formula	symmetry	case	functional	DOS within ~0.2 eV of E_F [states/eV per atom]
tantalum niobium phosphide Ta3NbP4	Imm2, #44	(100) slab, 6.6 Å thick	DFT (LDA)	0.428